Computed values

B2GP-PLYP-D3(BJ)//ωB97X-D3(BJ) gives the gas-phase dissociative electron attachment e⁻ + Co(tBu-dad)2 → Co(tBu-dad)⁻ + tBu-dad (tBu-dad: 1,4-di-tert-butyl-1,4-diazabutadiene) (remark: not checked against measurements; a ground state's spin is unsure) a thermochemical threshold E_th(0 K) of 2.38 eV.